With DD-PBE0 on HSE06 geometries, we obtain for Rh on Mg's site in MgO (space group Fm-3m) (charge 0, spin 1/2, about D4h symmetry, nucleus: Mg with 6 O at 2.09 to 2.13 Å, 2.98 Å from the atom with the most spin, mean of 8 alike) (remark: the isotropic part lacks core polarization) an isotropic HFCC of magnesium-25 of 0.47 MHz and an axial component b of the ²⁵Mg hyperfine tensor (A_∥ = A_iso + 2b) of -0.14 MHz.